{"compound": "GaSb", "space_group": "#216", "system": "[100] tensile test under a steady hydrostatic tensile preload of 2 GPa, otherwise free to deform, stress and strain zeroed after preloading", "method": "r2SCAN", "length of the most stretched Ga–Sb bond at 0% tensile strain [Å]": 2.694, "length of the most stretched Ga–Sb bond at 1% tensile strain [Å]": 2.699, "length of the most stretched Ga–Sb bond at 2.5% tensile strain [Å]": 2.705, "length of the most stretched Ga–Sb bond at 5% tensile strain [Å]": 2.719, "length of the most stretched Ga–Sb bond at 7.5% tensile strain [Å]": 2.735, "length of the most stretched Ga–Sb bond at 10% tensile strain [Å]": 2.752}